Computed values

Q: What does r2SCAN+rVV10 give for P2Rb4Se9 (C2/c, monoclinic)?
A: The effective mass of holes at an angle of 4° to [10−1] is 3.2 m₀, the mh* (∥ b) is 7.1 m₀ and the hole effective mass at 30° from the normal to the bc plane is 16 m₀.

Task: estimate the r2SCAN result for Rb2YF5 (Pnma).
Answer: ΔEf -3.75 eV per atom

Q: What does r2SCAN+rVV10 give for Cl3InZn (P1, triclinic)?
A: The average QTAIM atomic volume of Zn is 12.1 Å3, the average QTAIM atomic volume of In is 31.8 Å3 and the average QTAIM atomic volume of Cl is 29.3 Å3.

Task: estimate the r2SCAN result for La3NiAl (P42/mnm).
Answer: magnetic polarization J 0.095 T and spin polarisation at the Fermi level 25 %

Task: estimate the r2SCAN+rVV10 shifted to the HSE06 gap result for C5H3NO3S (Pna21, orthorhombic).
Answer: refractive index along the a axis at 589 nm 2.00, refractive index nb at 589 nm 2.24 and index of refraction along c at a wavelength of 589 nm 1.73

Task: estimate the r2SCAN+rVV10 result for MnAu2(CN)8·8H2O (P-1, triclinic).
Answer: K/G 2.51, longitudinal sound velocity vL 3.34 km s⁻¹, shear-wave speed cs 1.71 km s⁻¹, vm 1.91 km s⁻¹, Debye temperature TD 248 K and minimum phonon thermal conductivity 0.72 W/m-K

Q: What does r2SCAN shifted to the HSE06 gap give for F5FrPd (Imma, orthorhombic)?
A: The refractive index along the a axis at 589 nm is 1.97, the refractive index nb at 589 nm is 1.77 and the index of refraction along c at a wavelength of 589 nm is 1.80.

Q: What does HSE06 give for Rb2CaCdAs2 (P-4m2)?
A: The computed direct band gap is 1.36 eV and the computed electronic band gap Eg with SOC included is 1.21 eV.